At the r²SCAN+D3(BJ) level, a sheet of Hf2VSe3Te3 (space group Cm) (2 layers) shows an energy of cleavage of 0.37 J/m2.
At the DFT (r2SCAN) level, ordered Ni<sub>2</sub>Ge<sub>0.75</sub>Si<sub>0.25</sub> (space group Imm2, No. 44) shows a cell parameter a of 3.950 Å, a unit-cell parameter b of 10.03 Å and a cell parameter along the c axis of 6.845 Å.